When an In atom (bonded to 6 O; 3.42 Å from the defect) at an O vacancy holding two H (charge 0; as two H on metals; the missing O was bonded to 4 In; nearest metals In at 2.1 Å, In at 2.2 Å, In at 2.3 Å, In at 2.3 Å and In at 3.4 Å) in amorphous oxide with a metal composition of In:Ga:Zn = 10:1:1 is calculated with r2SCAN meta-GGA (remark: not checked against measurements; a learned potential made the glass; with the core hole its sign may differ), the In 1s XPS binding energy shift (initial-state approximation) referenced to the mean of all In sites in the defect-free film is 0.12 eV and the In 1s binding energy shift in the initial-state approximation, relative to the same atom without the defect is 0.00 eV.

We ran LAK on r2SCAN geometries on a Zn atom (bonded to 4 O; 3.73 Å from the defect) at interstitial H (charge -1; as a hydroxyl; nearest metals Ga at 2.4 Å, Zn at 2.8 Å, In at 2.9 Å, Ga at 3.0 Å and Ga at 3.2 Å) in low-density amorphous structure of InGaZnO4 at 5.24 grams per cubic centimetre (remark: such values missed their lab check; a learned potential made the glass; it may ionize in a larger cell; metals trap two of the electrons, and in HSE06 such forms are almost never as stable as charge +1; includes a lasting rearrangement of the glass) and found that its zinc-67 quadrupolar coupling C_Q is 21.6 MHz.